α-quartz silica, Pt incorporated on the Si sublattice, charge 0, spin 1, about C2 symmetry, nucleus: O with 1 Si at 1.62 Å and 1 Pt at 1.87 Å, 1.87 Å from the atom with the most spin, mean of 2 alike
functional: hybrid DFT (HSE06)
¹⁷O HFC principal value A_ii (lowest in magnitude): 4.62 MHz
principal component of A(¹⁷O) with the second-largest magnitude: 8.01 MHz
principal component of A(¹⁷O) with the largest absolute value: -48.2 MHz
core-polarisation term of the isotropic ¹⁷O HFCC: 15.8 MHz

Nb5Sb4 in No. 87, r2SCAN structure
functional: hybrid DFT (HSE06)
Sharvin conductance per unit area through the (001) plane: 0.331 ×10¹⁵ S/m²
Sharvin conductance per unit area through the (100) plane: 0.275 ×10¹⁵ S/m²
Sharvin conductance per unit area through the (110) plane: 0.253 ×10¹⁵ S/m²
Sharvin conductance per unit area through the (101) plane: 0.326 ×10¹⁵ S/m²
Sharvin conductance per unit area through the (111) plane: 0.321 ×10¹⁵ S/m²

amorphous Si3N4, surface groups: 4.3 NH2/nm² + 4.3 NH/nm², reaction Mo(CO)6 → Mo(CO)5* + CO at a full inhibitor layer of acetylacetone (enol) (bound by Hacac + NH2* → C5H7O2* + NH3; 3.4 per nm²), less one molecule per cell,, 1.16 nm² cell, gas at 10 Pa
functional: transition-state theory on ωB97M-V//r²SCAN+rVV10
remark: not checked against measurements; from a constrained structure, not a true saddle; its edge-sharing tetrahedra may be unusually reactive; one patch of a glass that a learned potential made; the slab has a lower form; with estimated vibrations
log10 of the net rate per site in s⁻¹ at 150 °C, ignoring competing reactions: -15.1
log10 of the net rate per site in s⁻¹ at 250 °C, ignoring competing reactions: -12.2
log10 of the net rate per site in s⁻¹ at 350 °C, ignoring competing reactions: -10.3

activated complex in the gas-phase conversion of MoCl5 and SiH3NHSiH3 into Mo(N(SiH3)2)Cl4 and HCl, doublet path; second reactant: a molecular model of an imide bridge; surface modeled: silicon nitride
functional: ωB97X-V
d(Mo–Cl) of the breaking bond: 2.74 Å
MBO of the breaking Mo–Cl bond: 0.54
d(H–N) of the breaking bond: 1.43 Å
MBO of the breaking H–N bond: 0.22
length of the forming Mo–N bond: 2.02 Å
Mayer bond index for the forming Mo-N bond: 0.79